Formula  Symmetry  Case  Theory  Remark  Result  measured
VMo2CrO6  R3  -  PBEsol  -  lattice constant a 4.614 Å; lattice constant c 15.67 Å  -
Ta₅Se₈  C2/m  S_Se (site 1 of 3), 1 in 16  r2SCAN  -  lattice constant a 12.20 Å; lattice constant b 7.286 Å; lattice constant c 8.525 Å; mean distance from the doped site to its 4 nearest neighbours 2.660 Å; change in volume per atom -0.884 %  -
ScInN₂  R3m  -  r2SCAN  -  lattice constant a 3.246 Å; lattice constant c 63.07 Å  -
6R-TaSe2  R3m  -  rVV10  -  lattice constant a 3.514 Å; lattice constant c 38.18 Å  a = 3.46 Å (6R)
roquesite (CuInS₂)  -  C_S, 1 in 16  r2SCAN  -  lattice constant a 5.490 Å; lattice constant c 10.99 Å; mean distance from the doped site to its 4 nearest neighbours 2.036 Å; change in volume per atom -2.461 %  -
La₅YAg₄  P4/mmm  -  r2SCAN  -  lattice constant a 3.808 Å; lattice constant c 20.27 Å; density 6.862 g/cm³; mean distance to the nearest neighbour 3.326 Å; shortest distance between two atoms 3.262 Å  -
Ti₂Rh₂CoCuAl₂  P-4m2  -  r2SCAN  -  lattice constant a 4.247 Å; lattice constant c 6.025 Å  -
Ba2LaTaO6  R-3  Re substituting for Ta, 1 in 4  r2SCAN  -  lattice constant a 6.144 Å; lattice constant c 14.78 Å; mean distance from the doped site to its 6 nearest neighbours 1.972 Å; change in volume per atom -0.562 %  -
Cd₂HgSeTe₂  Cm  -  r2SCAN  -  lattice constant a 15.06 Å; lattice constant b 4.556 Å; lattice constant c 6.398 Å  -
RbCrS₂O₈  P-3  N_O (4-fold site), 1 in 24  r2SCAN  -  lattice constant a 4.796 Å; lattice constant c 8.482 Å; mean distance from the doped site to its nearest neighbour 1.512 Å; change in volume per atom 1.143 %  -
Sr₆Ru₃O₁₄  P3  -  r2SCAN  not the ground state  lattice constant a 8.894 Å; lattice constant c 5.187 Å  -
C40 CrSi2  P6222  Mg substituting for Si, 1 in 18  r2SCAN  -  lattice constant a 4.415 Å; lattice constant c 6.306 Å; mean distance from the doped site to its 10 nearest neighbours 2.565 Å; change in volume per atom 2.065 %  -
RhCo4Ga5  P4/mmm  -  r2SCAN  -  lattice constant a 2.902 Å; lattice constant c 14.28 Å  -
epsilon-InSe  P-6m2  Y substituting for In (site 2 of 2), 1 in 16  HSE06+D3  -  lattice constant a 4.053 Å; lattice constant c 17.18 Å; mean distance from the doped site to its 4 nearest neighbours 2.788 Å; change in volume per atom 1.411 %  -
Hf₂NbC₃  I4/mmm  -  r2SCAN  -  lattice constant a 3.241 Å; lattice constant c 13.71 Å; density 11.21 g/cm³; mean distance to the nearest neighbour 2.262 Å; shortest distance between two atoms 2.249 Å  -
Ni₃P  P1  S_P, 1 in 8  r2SCAN  -  lattice constant a 4.330 Å; lattice constant b 6.638 Å; lattice constant c 6.642 Å; mean distance from the doped site to its 9 nearest neighbours 2.286 Å; change in volume per atom 0.243 %  -
Nb₂AlC MAX phase  -  Sn_Al, 12.5% Sn  r2SCAN  -  lattice constant a 3.117 Å; lattice constant c 13.98 Å; mean distance from the doped site to its 12 nearest neighbours 3.015 Å; change in volume per atom 1.110 %  -
Be₃N₂  -  thin (10-10)-oriented layer, about 7 Å thick  PBEsol  -  lattice constant a 2.837 Å; lattice constant b 9.710 Å; mean distance to the nearest neighbour 1.651 Å; height between the outermost atoms 6.444 Å  -
Cu₂HgGeS₂Te₂  Fmm2  -  r2SCAN  -  lattice constant a 8.285 Å; lattice constant b 8.332 Å; lattice constant c 11.20 Å  -
α-Ga₂O₃  -  P_Ga, 1 in 16  HSE06  -  lattice constant a 4.975 Å; lattice constant c 13.70 Å; mean distance from the doped site to its 6 nearest neighbours 2.147 Å; change in volume per atom 1.655 %  -
Ga8Se5S3  P3m1  Zn substituting for Ga (site 2 of 8), 1 in 24  r2SCAN+D3(BJ)  -  lattice constant a 3.701 Å; lattice constant c 31.31 Å; mean distance from the doped site to its 4 nearest neighbours 2.371 Å; change in volume per atom -0.824 %  -
stannite Ag₂CdSnSe₄  -  -  HSE06  -  lattice constant a 6.019 Å; lattice constant c 12.49 Å  -
Zr₃AlC₂ MAX phase  -  Mg_Zr (6-fold site), 1 in 24  r2SCAN  -  lattice constant a 3.336 Å; lattice constant c 19.95 Å; mean distance from the doped site to its 6 nearest neighbours 2.446 Å; change in volume per atom 0.119 %  -
CaWO4  I41/a  Hf substituting for Ca, 10% Hf  r2SCAN  -  lattice constant a 5.203 Å; lattice constant c 11.23 Å; mean distance from the doped site to its 8 nearest neighbours 2.222 Å; change in volume per atom -2.491 %  -
NiTi  P31m  -  r2SCAN  -  lattice constant a 7.219 Å; lattice constant c 5.321 Å; density 6.631 g/cm³; mean distance to the nearest neighbour 2.463 Å; mean distance from Ti to its 7 nearest neighbours 2.584 Å  NiTi (austenite, Pm-3m): density = 6.45 g/cm³
Ca2PdAu  P4/mmm  -  r2SCAN  -  lattice constant a 3.543 Å; lattice constant c 7.151 Å  -
Mo₃Al₂C  P4₁32  Sn_Al, 1 in 16  r2SCAN  -  lattice constant a 6.873 Å; change in volume per atom 0.912 %  -
Ca₃MgO₄  P4/mmm  N_O (next to 6 Ca), 1 in 16  r2SCAN  -  lattice constant a 3.351 Å; lattice constant c 9.282 Å; mean distance from the doped site to its 6 nearest neighbours 2.412 Å; change in volume per atom 0.898 %  -
Ni₃Al₈  C2/m  -  PBEsol  -  lattice constant a 8.522 Å; lattice constant b 3.697 Å; lattice constant c 9.844 Å  -
In₄Al₃P₂As₅  Cm  -  r2SCAN  -  lattice constant a 7.176 Å; lattice constant b 4.143 Å; lattice constant c 23.88 Å  -
Ba₂Bi₂O₇  Imma  As_Bi (site 1 of 2), 1 in 8  r2SCAN  -  lattice constant a 7.938 Å; lattice constant b 10.92 Å; lattice constant c 8.111 Å; mean distance from the doped site to its 6 nearest neighbours 1.894 Å; change in volume per atom -2.725 %  -
Ti4SiN3  P63/mmc  Sn substituting for Si, 16.7% Sn  r2SCAN  -  lattice constant a 3.003 Å; lattice constant c 22.72 Å; mean distance from the doped site to its 12 nearest neighbours 2.891 Å; change in volume per atom 1.425 %  -